DFT results

## cubic Gd<sub>2</sub>O<sub>3</sub>
PBE0 results
net magnetization: 2.80 Bohr magnetons per atom

## tetragonal perovskite TiPbO<sub>3</sub>, +3% (001) biaxial strain
PBEsol results
unit-cell parameter a: 3.991 angstrom
mean nearest-neighbour distance: 2.028 angstrom
d<sub>min</sub>(Pb–first shell): 2.540 angstrom
first-shell Pb bond distance (max.): 2.847 angstrom
expt.: unstrained TiPbO3 (tetragonal perovskite, P4mm): a = 3.904, c = 4.152 Å (300 K)

## PdCoSi (space group P-62m), spin polarisation off
PBEsol results
unit-cell parameter a: 5.933 angstrom
unit-cell parameter c: 3.605 angstrom
mass density: 8.768 g/cm^3
mean nearest-neighbour distance: 2.324 angstrom

## 1T-HfSe<sub>2</sub> (space group P-3m1)
r2SCAN+rVV10 results
remark: without LO-TO splitting
maximum zone-center phonon frequency (no LO-TO splitting): 222 cm^-1

## Co<sub>2</sub>CO (space group P-6m2)
WC results
net magnetization: 0.51 Bohr magnetons per atom

## CuMg<sub>3</sub>O<sub>4</sub> (space group C2/m)
vdW-DF-C09 results
electronic DOS in a window of about ±0.2 eV centered on the Fermi energy: 0.355 states/eV per atom
spin polarization around the Fermi energy: -96.73 %
max. atomic spin moment m<sub>s</sub>: 0.556 μB

## NbVAs<sub>2</sub>Cl<sub>2</sub> (space group P2/m), +2% (010) biaxial strain
PBEsol results
remark: doubtful: the average over energy may be far from the value at the Fermi level itself, and can even change the other way
electronic DOS in a window of about ±0.4 eV centered on the Fermi energy: 0.444 states/eV per atom

## fluorite-type BaF<sub>2</sub>
GW (G0W0 from PBE) results
calculated lowest direct bandgap: 9.556 eV
expt.: smallest direct gap = 11.0 eV (fluorite, single crystal, Γ15-Γ1 interband transition, above exciton peak, reflection spectra)

## Ga<sub>2</sub>AlP<sub>3</sub> (space group I-4m2)
r²SCAN results
remark: doubtful
electron band mass: 0.36 m0

## TaFePb<sub>2</sub>O<sub>6</sub> (space group P4/mmm), +2.4% (001) biaxial strain
HSE06 results
remark: not the ground state
net magnetization: 0.50 Bohr magnetons per atom

## 2H-GaSb
PBEsol+D3(BJ) results
lowest optical-branch frequency at the BZ center (negative for an imaginary mode): 35.24 cm^-1

## Pd2GeSi (space group P21), -0.8% biaxial strain in the (001) plane
PBEsol results
first-shell Ge bond distance (max.): 3.363 angstrom
out-of-plane strain normal to (001): 1.702 %